Formula  Symmetry  System  Functional  Remark  Result
ZrHfO₄  Pc, monoclinic  V(O)-Sc(Hf), polar orthorhombic phase, Hf and Zr in alternate (001) planes, charge +2, spin 1/2, on the O site with 2 Hf and 1 Zr at a mean 2.11 Å, about C1 symmetry, nucleus: O with 2 Hf at 2.14 to 2.21 Å and 2 Zr at 2.20 to 2.22 Å, 2.72 Å from the atom with the most spin  PBEsol on HSE06 geometries  -  isotropic ¹⁷O HFCC 0.39 MHz; anisotropic part b of the ¹⁷O hyperfine interaction (A∥ = a_iso + 2b) -3.08 MHz; nuclear quadrupole coupling constant of ¹⁷O -1.55 MHz; Voronoi atomic spin population ρ 0.017 electrons
monoclinic HfO₂  P2₁/c, monoclinic  Ta(Hf)-N(O), charge -1, spin 1/2, on the O site with 4 Hf at a mean 2.20 Å, about C1 symmetry, nucleus: O with 3 Hf at 2.14 to 2.22 Å and 1 Ta at 2.18 Å, 2.18 Å from the atom with the most spin  r2SCAN on HSE06 geometries  in a test radical the isotropic part was over 25% off the all-electron value  isotropic ¹⁷O HFCC -3.37 MHz; anisotropic part b of the ¹⁷O hyperfine interaction (A∥ = a_iso + 2b) -5.10 MHz
monoclinic ZrO2  P21/c  Nb on Zr's site next to interstitial H, charge +1, spin 1/2, about C1 symmetry, nucleus: O with 1 Nb at 2.08 Å and 3 Zr at 2.17 to 2.27 Å, 2.08 Å from the atom with the most spin  PBEsol on HSE06 geometries  -  isotropic ¹⁷O HFCC 0.81 MHz; anisotropic part b of the ¹⁷O hyperfine interaction (A∥ = a_iso + 2b) -6.78 MHz; nuclear quadrupole coupling constant of ¹⁷O -1.30 MHz; Voronoi atomic spin population ρ 0.055 electrons
low quartz (SiO₂)  -  Zr(Si)-Ge(Si), charge -1, spin 1/2, about C1 symmetry, nucleus: O with 1 Si at 1.61 Å, 1 Ge at 1.95 Å and 1 Zr at 2.57 Å, 1.95 Å from the atom with the most spin  PBEsol on HSE06 geometries  a lower, rearranged state exists  isotropic ¹⁷O HFCC -123 MHz; anisotropic part b of the ¹⁷O hyperfine interaction (A∥ = a_iso + 2b) -24.0 MHz; nuclear quadrupole coupling constant of ¹⁷O 3.82 MHz; Voronoi atomic spin population ρ 0.160 electrons
α-Al₂O₃  -  Cr(Al), charge -1, spin 2, about C1 symmetry, nucleus: O with 3 Al at 1.81 to 1.93 Å and 1 Cr at 2.17 Å, 2.17 Å from the atom with the most spin  r2SCAN on HSE06 geometries  in a test radical the isotropic part was over 25% off the all-electron value  isotropic ¹⁷O HFCC -10.4 MHz; anisotropic part b of the ¹⁷O hyperfine interaction (A∥ = a_iso + 2b) -1.11 MHz
hexagonal La₂O₃  -  Oᵢ-Ge(La), charge 0, spin 1/2, about C1 symmetry, nucleus: O with 1 O at 2.19 Å and 5 La at 2.49 to 2.88 Å, with the most spin  DD-PBE0 on HSE06 geometries  this charge is never the stable one  isotropic ¹⁷O HFCC -84.9 MHz; anisotropic part b of the ¹⁷O hyperfine interaction (A∥ = a_iso + 2b) -86.7 MHz; nuclear quadrupole coupling constant of ¹⁷O -9.23 MHz; Voronoi atomic spin population ρ 0.564 electrons
β-Ga2O3  C2/m  Al on Ga's site next to Be on Ga's site, charge +1, spin 1, on the Ga site with 4 O at a mean 1.84 Å and the Ga site with 6 O at a mean 2.00 Å, about C1 symmetry, nucleus: O with 1 Be at 1.80 Å and 2 Ga at 2.16 to 2.18 Å, with the most spin  DD-PBE0 on HSE06 geometries  -  isotropic ¹⁷O HFCC -28.7 MHz; anisotropic part b of the ¹⁷O hyperfine interaction (A∥ = a_iso + 2b) -66.4 MHz; nuclear quadrupole coupling constant of ¹⁷O -14.2 MHz; Voronoi atomic spin population ρ 0.935 electrons
bixbyite In₂O₃  -  Sn(In)-C(O), charge 0, spin 1/2, on the In site with 6 O at a mean 2.18 Å, about C1 symmetry, nucleus: O with 4 In at 2.16 to 2.21 Å, 2.91 Å from the atom with the most spin  HSE06  -  isotropic ¹⁷O HFCC -21.8 MHz; anisotropic part b of the ¹⁷O hyperfine interaction (A∥ = a_iso + 2b) -6.86 MHz; nuclear quadrupole coupling constant of ¹⁷O 1.11 MHz; asymmetry parameter η 0.50; Voronoi atomic spin population ρ 0.043 electrons; N_s↑ − N_s↓ in the atom's PAW sphere 0.003 electrons
ZrSiO4  I41/amd  N on O's site next to P on Si's site, charge -1, spin 1/2, about C1 symmetry, nucleus: O with 1 Si at 1.61 Å and 2 Zr at 2.19 to 2.22 Å, 2.22 Å from the atom with the most spin  PBEsol on HSE06 geometries  this charge is never the stable one  isotropic ¹⁷O HFCC 5.10 MHz; anisotropic part b of the ¹⁷O hyperfine interaction (A∥ = a_iso + 2b) -0.77 MHz; Voronoi atomic spin population ρ 0.025 electrons
rutile GeO2  P42/mnm  Mo on Ge's site, charge 0, spin 1, about D2h symmetry, nucleus: O with 2 Ge at 1.86 to 1.88 Å and 1 Mo at 1.99 Å, 1.99 Å from the atom with the most spin, mean of 4 alike  PBEsol on HSE06 geometries  -  isotropic ¹⁷O HFCC 2.17 MHz; anisotropic part b of the ¹⁷O hyperfine interaction (A∥ = a_iso + 2b) -2.52 MHz; nuclear quadrupole coupling constant of ¹⁷O 5.41 MHz; Voronoi atomic spin population ρ 0.074 electrons